{"formula": "cubic Ru2TaSi", "sg": "Fm-3m", "xc": "r2SCAN meta-GGA", "remark": "the magnetic order is undecided", "maximum local magnetic moment [μ_B]": 0.43, "μ0M [T]": 0.18, "spin polarization ratio at the Fermi energy (absolute value) [%]": 85, "energy of the lowest non-ferromagnetic order relative to the ferromagnetic state [meV per magnetic atom]": 0.0}